First-principles data

| Compound | Space group | System | Functional | Volume [Å^3/atom] |
|---|---|---|---|---|
| NdCoGa | Pnma | without spin polarization | r2SCAN meta-GGA | 19 |